Task: estimate the HSE06 on r²SCAN geometries result for an In atom (bonded to 6 O; 3.57 Å from the defect) at interstitial H (charge -1; as H on metal; nearest metals Zn at 1.6 Å, Ga at 2.0 Å, Zn at 2.2 Å, Zn at 2.8 Å and Ga at 2.9 Å) in InGaZnO4 quenched into the amorphous state at 3 K ps⁻¹ (remark: such values missed their lab check, which had only other elements; a learned potential made the glass; usually not the lowest form at this charge).
Answer: QCC C_Q for In-115 189 MHz